DFT-HSE06 predicts that Si on Ga's site with added H near the interface of Al2SiO5 on GaN(0001) (3.5 Å into the GaN from interface 1, the Ga face, (0001), of GaN against Al2SiO5) (remark: one site in one model; the passivant doesn't stay bonded at the defect) has a net spin magnetic moment in charge state +1 of 1 μB and a Hirshfeld spin population of the most spin-polarized atom, H, charge state +1 of 0.34 μB.